First-principles data

LDA run on oxygen-deficient Hf0.75Zr0.25O2 in the antipolar Pbca phase, with 6.25% of oxygen sites empty and no charge compensation, σ = 0, single SQS configuration, Hf24Zr8O60 (remark: not checked against measurements) finished: ΔE vs. Pca2_1 = -20.7 meV per formula unit
r2SCAN+rVV10 run on non-polar Pbcn phase of Hf0.75Zr0.25O2 with 6.25% of the cations replaced by Ti, σ = 0, single SQS configuration, Hf23Zr7Ti2O64 (remark: not checked against measurements) finished: ΔE vs. Pca2_1 = 52.6 meV per formula unit
LDA run on C-doped monoclinic HfO2 (P21/c) with C on 3.12% of anion sites and charge-compensating vacancies on 3.12% of O sites, Hf32C2O60 supercell, zero stress (remark: not checked against measurements) finished: ΔE vs. Pca2_1 = -63.4 meV per formula unit
LDA run on tetragonal (P42/nmc) HfO2 doped with Ca on 3.12% of the cation sites, with compensating vacancies on 1.56% and uncompensated vacancies on 3.12% of the O sites, σ = 0, single SQS configuration, Hf31CaO61 (remark: the same calculation in r2SCAN+rVV10 missed its lab check; the tetragonal cell is distorted, and is tetragonal only on average) finished: ΔE vs. Pca2_1 = 40.3 meV per formula unit
r²SCAN run on Si+Ti co-substituted HfO2 with the tetragonal P42/nmc structure (cation-site fractions: 3.12% Si, 3.12% Ti), σ = 0, single SQS configuration, Hf30SiTiO64 (remark: the same calculation in r2SCAN+rVV10 missed its lab check; the tetragonal cell is distorted, and is tetragonal only on average) finished: ΔE vs. Pca2_1 = 15.3 meV per formula unit
r2SCAN+rVV10 run on tetragonal (P42/nmc) Hf0.5Zr0.5O2 with Mg on 6.25% of the cation sites and Ta on 12.5% of the cation sites, stress-free, one quasi-random Hf13Zr13Ta4Mg2O64 cell (remark: this method missed its lab check; the tetragonal cell is distorted, and is tetragonal only on average) finished: ΔE vs. Pca2_1 = 40.1 meV per formula unit